Computed values

Within DFT (r2SCAN), the $\mathrm{H_{i}}$–$\mathrm{Cu_{Zn}}$ center in zincite (zinc(II) oxide) (charge 0, Cs symmetry, local vibrational mode: the 2nd highest of 4, a bend or wag of H across its bond to O) is found to have a change in harmonic vibrational frequency on ¹⁸O labelling of one ¹⁶O lying 0.99 Å from the H of the defect of -2.3 cm-1.

The $\mathrm{H_{i}}$–$\mathrm{F_{O}}$ center in baddeleyite-type hafnium dioxide (charge -2, at a 4-fold site of O, C1 symmetry, local vibrational mode: the highest of 3) was studied in DFT (r2SCAN), where its harmonic frequency shift on replacing the defect's hydrogen with deuterium equals -497.4 cm-1 and its ν(H)/ν(D) (harmonic, H → D at the defect) equals 1.406.

Within DFT (r2SCAN), the $\mathrm{H_{i}}$–$\mathrm{B_{Si}}$ center in β-silicon nitride (charge 0, C1 symmetry, local vibrational mode: the highest of 4, mainly a stretch of N-H) is found to have a harmonic frequency shift on replacing the defect's hydrogen with deuterium of -954.9 cm-1, a ν(H)/ν(D) (harmonic, H → D at the defect) of 1.373 and a harmonic wavenumber shift Δν for ¹⁵N-for-¹⁴N substitution at one nitrogen atom 1.01 Å from the defect's hydrogen of -6.9 cm-1.

Within DFT (r2SCAN), $\mathrm{C_{i}}$ in baddeleyite (zirconium oxide) (charge +4, C1 symmetry, local vibrational mode: the highest of 4) (remark: its lab check passed, but had no case like this; the structure may be metastable in r2SCAN) is found to have a harmonic vibrational frequency shift on substituting ¹³C for the defect's ¹²C of -43.5 cm-1.

The $\mathrm{H_{i}}$–$\mathrm{Se_{Si}}$ center in diamond cubic silicon (charge 0, C3v symmetry, local vibrational mode: the highest of 2, mainly a stretch of Si-H) was studied in DFT (r2SCAN) (remark: a nearby empty level may soften the modes too much), where its harmonic frequency shift on replacing the defect's hydrogen with deuterium equals -549.7 cm-1, its ν(H)/ν(D) (harmonic, H → D at the defect) equals 1.394 and its Δω$_{harm}$ (²⁸Si→³⁰Si, one Si at 1.52 Å from defect H) equals -1.8 cm-1.

Within DFT (r2SCAN), the $\mathrm{N_{i}}$–$\mathrm{N_{i}}$ center in 4H-silicon carbide (P6$_{3}$mc, #186) (4H polytype, charge 0, C1 symmetry, local vibrational mode: the 3rd highest of 5 found about its light atoms) is found to have a change in harmonic vibrational wavenumber upon ¹⁵N labeling of both ¹⁴N atoms in the defect of -15.1 cm-1 and an isotopic shift Δω in the harmonic approximation (¹³C relative to ¹²C at a site 1.43 Å from the N of the defect) of -17.9 cm-1.

Within DFT (r2SCAN), the $\mathrm{H_{i}}$–$\mathrm{Be_{Ga}}$ center in wurtzite gallium(III) nitride (P6$_{3}$mc, #186) (charge 0, C3v symmetry, local vibrational mode: the 2nd highest of 5, shared by the defect's H and Be, 2-fold degenerate) is found to have a harmonic frequency shift on replacing the defect's hydrogen with deuterium of -34.0 cm-1 and a ν(H)/ν(D) (harmonic, H → D at the defect) of 1.043.

The $\mathrm{H_{i}}$–$\mathrm{Al_{Si}}$ center in disilicon dinitride oxide (Si$_{2}$N$_{2}$O) (Cmc2$_{1}$, #36) (charge 0, C1 symmetry, local vibrational mode: the 2nd highest of 2, mostly of atoms other than the defect's H, in a phonon gap) was studied in DFT (r2SCAN) (remark: its lab check passed, but had no case like this; may lie within the host's longitudinal optical band), where its harmonic wavenumber shift Δν for ¹⁵N-for-¹⁴N substitution at one nitrogen atom 1.03 Å from the defect's hydrogen equals -15.9 cm-1.